Formula	Space group	Case	Method	Remark	Result
monoclinic HfO2	P21/c	La on Hf's site next to Zr on Hf's site, charge +1, spin 1, about C1 symmetry, nucleus: La with 7 O at 2.31 to 2.42 Å, part of the defect, 2.34 Å from the atom with the most spin	DD-PBE0 on HSE06 geometries	-	net spin on the atom (in its Voronoi cell) 0.039 electrons
4H-silicon carbide	-	Re-on-Si substitution (Re<sub>Si</sub>), 4H polytype, charge 0, spin 1/2, on the hexagonal site of Si, about Cs symmetry, nucleus: Si with 4 C at 1.88 to 1.89 Å, 3.14 Å from the atom with the most spin, mean of 2 alike	hybrid DFT (HSE06)	a mean over unlike nuclei or directions	net spin on the atom (in its Voronoi cell) 0.006 electrons; net s spin on the atom (in its PAW sphere) 0.001 electrons; net p spin on the atom (in its PAW sphere) 0.004 electrons